DFT results

crystal & case & method & remark & mean static permittivity (at fixed strain) & lowest principal static permittivity (at fixed strain) & middle principal static permittivity (at fixed strain) & highest principal static permittivity (at fixed strain) \\
\hline
t-phase Hf$_{0.5}$Zr$_{0.5}$O$_{2}$ (P42/nmc) doped with 6.25% Al (cation-site basis) and 3.12% Cl (anion-site basis) & unstressed, disorder represented by a single Hf$_{15}$Zr$_{15}$Al$_{2}$O$_{62}$Cl$_{2}$ quasirandom cell & LDA & the same calculation in r2SCAN+rVV10 missed its lab check; the cell is held, and may deform if free & 60.8 & 19.8 & 57.7 & 104.9 \\